Calculated properties

Calculations on a (10-10)-oriented surface of GaZr<sub>4</sub>N<sub>3</sub> in P6<sub>3</sub>/mmc with the study of adsorption in HSE06+D4 (starting from r²SCAN's structures) yield a ΔE<sub>ads</sub> of H (HSE06-D4) of -0.85 eV, a ΔE<sub>ads</sub> of N (HSE06-D4) of -1.89 eV and an E<sub>ads</sub>(H) − E<sub>ads</sub>(N) (HSE06+D4) of 1.04 eV.

Calculations on a (100)-oriented surface of Ti<sub>3</sub>AlC<sub>4</sub> in Pm-3m with the study of adsorption in HSE06+D4 (starting from r²SCAN's structures) (remark: on one of two sides that nearly tie) yield a ΔE<sub>ads</sub> of H (HSE06-D4) of -1.52 eV and an E<sub>ads</sub>(H) − E<sub>ads</sub>(S) (HSE06+D4) of 0.54 eV.